Formula	Case	Method	Remark	Signed vertical distance of As above the clean slab's top atoms [Å]	off-site displacement of As [Å]	Minimum As–N interatomic distance [Å]	Minimum As–Ta interatomic distance [Å]	Bader charge on As [e]	max. host atom displacement [Å]
arsenic replacing one tantalum atom 0.6 Å below the nitrogen-terminated (101̄1) face of ε-phase TaN	As relaxes off the site	rev-vdW-DF2	metastable, as the impurity lies lower away from the site	0.27	1.13	1.90	2.72	0.23	0.23